Bi3 Sb1 Te6 (R-3m), Pd in an interstitial position (Pd_i), ordered alloy by HSE06 (remark: this charge state isn't settled) → nearest-neighbour Pd–Te distance, charge state +1 2.81 angstrom
adsorbed NH on CoAl(110) (mixed Al/Co termination, Al(CH3) precoverage 6.6 nm⁻²), in-plane cell area 0.91 nm² by optB88-vdW//rev-vdW-DF2 (remark: the same calculation in rev-vdW-DF2 missed its lab check on clean surfaces; an adsorbed state may be short-lived) → formation energy referenced to gas-phase NH3 and H2 0.05 eV, shift in adsorption energy vs. the clean surface (positive if weaker) 0.60 eV
near-interfacial V_O in an amorphous Al2O3/SiO2 bilayer, both layers amorphous, 0.5 Å from interface 1 on the amorphous SiO2 side by HISS (remark: one site in one model; a metastable level in HSE06; the same calculation in HSE06 missed its lab check) → (+1/0) charge transition level above the VBM of amorphous Al2O3 2.13 eV
PtAl2 (Fm-3m), Br trapped at a vacancy of Pt, Br next to 8 Al by r2SCAN (remark: rough, from a coarse k-mesh) → Ω_rel 18.1 Å3
Ag at the Σ3 (112)[1-10] symmetric tilt grain boundary in fcc Rh, one solute atom per 0.71 nm² by RPBE (remark: only its sign in r2SCAN was checked against measurements) → Rice-Wang change in work of separation per solute atom, solute left in its as-cleaved position (negative if embrittling) -0.32 eV
amorphous Ga-Zn oxide (Ga:Zn = 2:1), Ga atom (bonded to 4 O; 3.09 Å from the defect) at interstitial H (charge +1; as a hydroxyl; nearest metals Ga at 2.3 Å, Zn at 2.5 Å, Zn at 2.5 Å, Ga at 2.9 Å and Ga at 3.1 Å) by LAK on r2SCAN geometries (remark: such values missed their lab check; a learned potential made the glass) → nuclear quadrupole coupling constant C_Q of ⁷¹Ga 18.7 MHz
reaction Al(C2H5)3* → Al(C2H5)2* + C2H5* on Al-terminated γ-TiAl(110) precovered with 8.8 Cl per nm², in-plane cell area 1.37 nm² by optB88-vdW//rev-vdW-DF2 (remark: the same calculation in rev-vdW-DF2 missed its lab check on clean surfaces' barriers; the surface itself rearranges; counts from the reactant's rearranged layer; the top may be too high, as its layer is in a higher form than the reactant's; the search may have missed a lower arrangement of the layer; may include a further rebuilding of the surface; the layer is metastable; it binds differently on the clean surface) → ΔE_TS relative to the clean surface (gas-phase reference for both) 0.66 eV
hydroxyl-covered anatase TiO2(001) with a terminal OH density of 4.7 × 10¹⁴ cm⁻², F atom (bonded to Si; one of 2 alike) of intact adsorbed SiF4, coverage 0.78 × 10¹⁴ cm⁻² by r2SCAN on r2SCAN+rVV10 geometries (remark: the real surface's full reconstruction is left out) → Bader charge on F in the ground state -0.82 e, q_Bader(F) with the core hole (hole charge included) 0.01 e, gain in QTAIM electron population of the adsorbate due to the core hole (exaggerates the charge transfer) 0.14, spread of initial-state F 1s binding-energy shifts over like sites (maximum minus minimum) 0.20 eV
H-passivated Si0.5Ge0.5(100)-2×1 surface with one H atom per dimer atom, band of the bend of GeH bonded to Ge and two Si (2 modes per cell) at the reacting site after the step Si-H* + HfCl4 → Si-HfCl3* + HCl, in-plane cell area of 1.2 nm² by PBEsol (remark: not checked against measurements; one random arrangement of the alloy; the product may have lower forms) → IR intensity per cell from the dynamic dipole normal to the surface 0.4 km/mol
gaseous As(NHMe)3, name: tris(methylamino)arsine by r2SCAN-D4//ωB97X-D3(BJ) (remark: not checked against measurements) → vertical IP 7.66 eV, IE_ad 7.26 eV
Pca2_1 Hf0.5Zr0.5O2(111) ferroelectric capacitor with Pt(111) electrodes under short-circuit boundary conditions, 6 cation planes thick, ordered alloy, fcc Pt strained to fit the film, abrupt single-domain model, polarization counted from cubic fluorite, polarized from bottom to top, with one O vacancy just above cation plane 4 from the bottom (by its place in the cubic fluorite), on a site that is threefold in the bulk, one per 45 Å², neutral cell by PBEsol on r2SCAN+rVV10 geometries (remark: not checked against measurements; an electrode reconstructed; includes a local reversal of the film's polarization; the defect may be spread over several sites; includes a change in the film far from the defect; includes a slide or shear of the stack; includes the electrode's rearranging) → uncorrected vacancy formation energy referenced to O2 at 0 K 3.48 eV
fluorinated In2O3(111) surface of the bixbyite phase at a F coverage of 3.4 nm⁻², reaction In* + 3 F* + 2 NH3(g) → In vacancy + InF(NH2)2(g) + 2 HF(g) at a top In atom (originally bonded to 3 O and 3 F), surface area of 1.78 nm² per cell by r2SCAN+rVV10 (remark: this method missed its lab check on which materials etch) → overall ΔE per removed atom 7.52 eV
gallium zinc oxide (amorphous, 1 Ga per 5 Zn), O atom (bonded to 4 Zn at 1.96 to 2.03 Å) (the higher in coupling of 2 such), pristine, quenched model 3 by r2SCAN with semicore states (remark: such values missed their lab check; a learned potential made the glass) → ¹⁷O quadrupolar coupling constant C_Q 2.70 MHz
bimolecular gas-phase exchange Sc(C2H5)2Br + Zn(C2H5)2 → Sc(C2H5)3 + Zn(C2H5)Br by ωB97X-D3(BJ) → length of the newly formed Sc–C bond in the first product 2.17 angstrom, Mayer bond index for the Sc-C bond formed in the first product 0.93, q_Sc (Hirshfeld, product 1) 0.51 e, r(Zn–Br) for the bond formed in the second product 2.24 angstrom, MBO(Zn–Br) for the new bond in the second product 1.04, partial atomic charge of zinc in the second product (Hirshfeld method) 0.48 e
wurtzite-type ZnS with magnesium substituted on 16.7% of the cation sites, no applied stress, one SQS realization with cell contents Zn40Mg8S48, uniformly poled (one domain) by LDA (remark: not checked against measurements) → piezo coefficient d33 3.4 pm/V, piezo coefficient d31 -1.9 pm/V, piezo coefficient d15 -5.1 pm/V, d33,f with in-plane substrate clamping, along c 2.01 pm/V
SrTiO3 in the amorphous state, reaction Sr-O + H2 → Sr-H + H-O of one molecule with one Sr-O bond, one reaction site selected for a low transition state, bond length 2.54 Å, 7 O on the attacked Sr, 1 Ti and 3 Sr on the leaving O, angles to that bond at O of 100°, 104° and 146° by transition-state theory on r2SCAN+rVV10 (remark: not checked against measurements; a learned potential made the glass; other bonds change too; may be several orders of magnitude too high; the search is unsure in glasses with a metal; reducing the cations instead may be far more favourable; includes the molecule's move from another atom, where it may react more easily; the attacked bond doesn't fully break; no tunnelling or back reaction) → intrinsic rate constant at 25 °C with the molecule in place at the bond (log10 of the value in s⁻¹) 9.7
dissociation of adsorbed SiH3CH3 into adsorbed SiH2CH3 and H on the I-covered, Si-terminated TaSi2(10-12) surface (6.5 I nm⁻²), in-plane cell area 1.53 nm² by harmonic transition-state theory on rev-vdW-DF2 (remark: this method missed its lab check on clean surfaces' barriers; the barrier may be far too high, as the path may not begin at the reactant's lowest pose; the surface itself rearranges; the layer rearranges into a higher form than its reference, and a lower one may exist; the search may have missed a lower arrangement of the layer; the barrier may be far too high, as the top wasn't joined to the reactant; getting through the layer probably has a higher barrier; no saddle, as the path falls straight to the products) → log10(reaction probability per collision from the gas) at 300 °C, site blocking by the layer ignored -12.5
acidic Cd–S hydrolysis (cluster: Cd(OH)(H2O)2-SH, model for: CdS, etchant: aq. H3O⁺), 3 extra explicit H2O, [etchant] = 1 M, hydrolysis pathway by ωB97M-V/SMD//B3LYP-D4 (remark: this method missed its lab check; the metal has fewer neighbors than in many solids, so may react far more easily than its film; the metal may hold too few waters; ωB97M-V's barriers on metals are below measured ones) → gas-phase electronic term ΔE‡_gas of the Gibbs energy of activation at 25 °C 92.7 kJ mol⁻¹, implicit solvation contribution to the free energy barrier at 25 °C -36.7 kJ mol⁻¹, ZPE part of the Gibbs barrier (25 °C) -3.4 kJ mol⁻¹, thermal enthalpy term ΔH‡_therm of the Gibbs energy of activation at 25 °C -1.2 kJ mol⁻¹, −TΔS contribution to ΔG‡ at 25 °C 1.8 kJ mol⁻¹
Al1 Os1 (Pm-3m), Fe impurity, rich limits from the elemental reference phases or the onset of spontaneous vacancy formation, neglecting secondary compound phases by PBEsol on r2SCAN geometries (remark: the same calculation in r2SCAN missed its lab check; this route is in doubt) → equilibrium activation energy for diffusion by the Os vacancy mechanism, relative to its most stable site (Os-rich limit) 4.24 eV, equilibrium activation energy for diffusion by the Os vacancy mechanism, relative to its most stable site (Al-rich limit) 3.47 eV
β-Ga2O3 (010) surface without adsorbates, Si atom (in SiH2; bonded to 2 H, and to 2 O of the surface) of reacted SiH2Cl2 (split into SiH2 (on O) and 2 × Cl (on Ga)), coverage 0.73 × 10¹⁴ cm⁻² by r2SCAN ΔSCF on r2SCAN+rVV10 geometries (remark: its lab check passed, but had no case like this; the surface is metastable, as it has a lower form; other products may be lower) → BE(Si 2p3/2) relative to E_vac of the surface prior to adsorption (single-line experimental calibration) 107.95 eV
perovskite CaTiO3:Sr,Hf (1 Sr_Ca + 1 Hf_Ti per 8 f.u.), one special quasirandom structure, stress-free, space group P1, pseudo-cubic axes ordered a ≤ b ≤ c by PBEsol (remark: the same calculation in r2SCAN+rVV10 missed its lab check; the perovskite cell's tilts and polarity may come from its cation order; the cell is polar, so this may be a frozen ferroelectric's response) → soft-mode frequency ω_s in the a direction 69 cm⁻¹, polar soft-mode frequency ω_SM along b 103 cm⁻¹, frequency of the soft mode polarized along c 103 cm⁻¹, Δε_soft/ε_ion along a 0.29, Δε_soft/ε_ion along b 0.23, Δε_soft/ε_ion along c 0.28
HfO2 (polar orthorhombic, No. 29) doped with Ca and Ta on 6.25% and 12.5% of the cation sites respectively, zero stress, single Hf26Ta4Ca2O64 SQS cell, homogeneous polarization switching with polar and spacer layers interchanged by LDA (remark: not checked against measurements) → energy of the polarization-reversed state with respect to the starting state, for a fixed dopant arrangement 3.9 meV per formula unit, half of the polarisation reversal 2P_s along the c-axis 56.3 μC/cm²
monoclinic ZrO2 (P21/c), Tc on Zr's site, net spin 2 μB at charge +1 and 3 μB at charge 0 by r2SCAN (remark: such values missed their lab check) → reorganisation energy λ for q = +1, starting at the q = 0 equilibrium geometry 1.16 eV, Huang–Rhys factor for lattice relaxation after the charge-state change 0 → +1, evaluated in charge state +1 28, effective mode energy in charge state +1, one-dimensional +1/0 configuration coordinate 36 meV, reorganisation energy λ for q = 0, starting at the q = +1 equilibrium geometry 1.39 eV, Huang–Rhys factor for lattice relaxation after the charge-state change +1 → 0, evaluated in charge state 0 44, effective mode energy in charge state 0, one-dimensional +1/0 configuration coordinate 27 meV
otherwise H-terminated 4H-SiC(11-20), band of the bend of SiH bonded to three C (6 modes per cell) beside the reacting site before the step SiH4(g) → SiH3* + H* (at two bonded surface atoms (bare Si and bare C)), in-plane cell area of 1.1 nm² by r2SCAN+rVV10 (remark: less sure, as it couples to atoms that were held) → intensity-weighted mean harmonic frequency 803 cm⁻¹, harmonic vibrational frequency upon H-to-D isotopic substitution 601 cm⁻¹